First-principles data

compound  space group  case  method  frequency at 50% cumulative lattice thermal conductivity [cm-1]  frequency at 90% cumulative lattice thermal conductivity [cm-1]
Ba2Zn2Sb2O  #194  at 600 kelvin  r2SCAN+rVV10  50  109
zinc beryllium oxide ZnBeO2  #122  at 300 kelvin  DFT-r2SCAN  78  176
CaRu2O6  Pnma  at 600 K  DFT-r2SCAN  81  241
BaCo(PO4)2  #148  at 300 kelvin  r2SCAN+U  70  318
MnGa2TeSe3  #1  at 300 kelvin  r2SCAN+rVV10  34  69
Mn2In2O7  Fd-3m  at 300 K  r2SCAN+U  72  380
ordered Hf0.5Ti0.5O2  #2  at 300 kelvin  DFT-r2SCAN  69  299
PtGaCrO6  P42nm  at 600 K  DFT-r2SCAN  83  161